First-principles data

gas-phase formation of MoO(CH3O)Cl2 and HCl from MoOCl3 and CH3OH by protonolysis by ωB97X-D3(BJ) => length of the newly formed Mo–O bond in the first product 1.84 angstrom, MBO of the newly formed Mo–O bond in product 1 1.02, q_Hirshfeld(Mo) in product 1 0.81 e, newly formed H–Cl bond distance in product 2 1.28 angstrom, MBO(H–Cl) for the new bond in the second product 0.99
CF3 adsorbed on the Ru(0001) surface by r2SCAN+rVV10//rev-vdW-DF2 (remark: the same calculation in rev-vdW-DF2 missed its lab check) => formation energy taking HF(g), CH4(g) and H2(g) as reference states 2.03 eV
H interstitial close to the Si(001)/Al2O3 interface, 0.2 Å into the Si from interface 2, the lower (001) face of Si against Al2O3, bonded to 1 O at charge +1, bonded to 1 Si at charge -1 by r2SCAN (remark: one site in one model; the same calculation in HSE06 missed its lab check) => spacing of the (q/q−1) and (q+1/q) charge transition levels, U_eff = ε(q/q−1) − ε(q+1/q), at q = 0 -0.36 eV
(01-12) surface of InF3, ligand transfer F* + GeCl4 → Cl* + GeFCl3, which hands Cl to a top In atom (originally bonded to 6 F), in-plane supercell area: 1.17 nm2 by transition-state theory on r2SCAN+rVV10 (remark: this method missed its lab check on barriers) => log10 of the rate of passing over the activation barrier in s⁻¹ per available site, gas reactant at 1 Torr, 150 °C 3.2, log10 of the rate of passing over the activation barrier in s⁻¹ per available site, gas reactant at 1 Torr, 250 °C 2.8, log10 of the rate of passing over the activation barrier in s⁻¹ per available site, gas reactant at 1 Torr, 350 °C 2.5, log10 k_ads→TS (s⁻¹) at 150 °C, adsorbed state as reactant 9.0, log10 k_ads→TS (s⁻¹) at 250 °C, adsorbed state as reactant 9.7, log10 k_ads→TS (s⁻¹) at 350 °C, adsorbed state as reactant 10.2
one Y atom on suspended monolayer 1H-MoS2 where the two S atoms of one column are both exchanged for O, where the adatom comes to rest by r2SCAN+rVV10 => QTAIM charge of Y 1.86 e, Hirshfeld spin population of Y, N↑ − N↓ 0.02 μB, total magnetic moment 1 μB, nearest-neighbor Y–O distance 1.96 angstrom, nearest-neighbor Y–S distance 2.59 angstrom, nearest-neighbor Y–Mo distance 2.95 angstrom
polar orthorhombic (Pca21) ZrO2 with Ti on 6.25% of the cation sites, (111) film, εxx = εyy = +3%, single SQS cell (Zr30Ti2O64) by LDA (remark: not checked against measurements) => mean static dielectric constant at fixed strain 35.5, static dielectric constant normal to the film at fixed strain 37.3, orientationally averaged ε∞ 5.58, static k value along the long a-axis at fixed strain 24.3, low-frequency dielectric constant along [010], clamped cell 37.5, static relative permittivity εr along the polar c-axis at constant strain 44.6
F-modified H-Si(111) (originally one H on each top Si, 5.2 F/nm² in place of H), recoil ejection of F from the surface, outermost F coordinated to 1 Si of the surface, kicked straight out along the normal, lateral cell area 1.15 nm², 0 K by r2SCAN molecular dynamics (remark: not checked against measurements) => est. post-escape outward K.E. of F (recoil energy 6.702 eV) 0.15 eV, est. post-escape outward K.E. of F (recoil energy 8.368 eV) 2.10 eV
Cu(111) + 6.1 H/nm² (adsorbed on the bare surface), reaction H(g) → H(surface), in-plane supercell area: 0.66 nm2 by rev-vdW-DF2//r2SCAN+rVV10 (remark: r2SCAN+rVV10 missed its lab check) => integral reaction energy at this coverage, averaged from zero coverage -2.64 eV
4H-SiC (P63mc), interstitial H next to interstitial O, 4H polytype, charge 0, spin 1/2, about C1 symmetry, nucleus: C with 4 Si at 1.83 to 1.87 Å, 1.83 Å from the atom with the most spin by PBEsol on HSE06 geometries (remark: this charge is never the stable one) => ¹³C Fermi contact term a 29.8 MHz, axial component b of the carbon-13 hyperfine tensor (A∥ = a + 2b) 0.63 MHz, N↑ − N↓ in the atom's Voronoi cell 0.025 electrons
AlH3(N(CH3)3) on Al3Ta(110) terminated by aluminum by detailed balance with unit sticking on rev-vdW-DF2 (remark: this method missed its lab check on binding energies) => log10(kd/s⁻¹) for desorption at 200 °C 1.3, log10(kd/s⁻¹) for desorption at 300 °C 4.1, log10(kd/s⁻¹) for desorption at 400 °C 6.1
clean W(110) surface, HfCl4 adsorbed on a full inhibitor layer of butyltrihydroxysilane (bound by Si(nBu)(OH)3 → SiC4H11O3* + ½ H2; 5.4 per nm²), less one molecule per cell,, 1.48 nm² periodic slab model by rev-vdW-DF2//r2SCAN+rVV10 (remark: not checked against measurements; the reference layer relaxed to a lower form) => molecular adsorption energy (negative if bound) -0.32 eV
hydroxylated (101) face of α-cristobalite SiO2 with 4.9 OH nm⁻² present as single silanols, band of the rock of CH2 bonded to two C (mixed with the rock of CH3 bonded to C; one mode per cell) at the reacting site after the step O-H* + Ru(EtCp)(dmpd) → O-Ru(EtCp)* + Hdmpd (dmpd = 2,4-dimethylpentadienyl), slab model with a cell area of 1.6 nm² by PBEsol (remark: not checked against measurements; the product may have lower forms) => per-cell infrared absorption intensity for light polarized normal to the surface 5.2 km/mol
H transfer from adsorbed Cp to the Al/Ni-terminated NiAl(110) surface to form cyclo[CCHCHCHCH]* and H* by RPBE//rev-vdW-DF2 (remark: the barrier may be too low, as DFT didn't follow the whole path) => Ea from the adsorbed reactant 0.89 eV
indium zinc oxide (amorphous, 2 In per 1 Zn), O atom (bonded to 2 In and 2 Zn at 1.97 to 2.19 Å), quenched sample no. 2, free of defects by LAK on r2SCAN geometries (remark: such values missed their lab check; a learned potential made the glass) => nuclear quadrupole coupling constant C_Q of ¹⁷O 3.17 MHz
Σ37 (610)[001] symmetric tilt grain boundary in fcc Ir by PBEsol + Landauer transport (remark: the same calculation in r2SCAN missed its lab check) => RA product 0.475 fΩ m², average electron reflection coefficient 49.3 %, conductance per area from the Landauer formula 1.038 ×10¹⁵ S/m²
formation of a rearranged CF3CH⁺ ion via e⁻ + CF3CH2 → CF3CH⁺ + H + 2e⁻ in the gas phase, parent molecule: 2,2,2-trifluoroethyl radical by ωB97M-V//ωB97X-D3(BJ) (remark: not checked against measurements) => reaction threshold energy from thermochemistry at 0 K 12.29 eV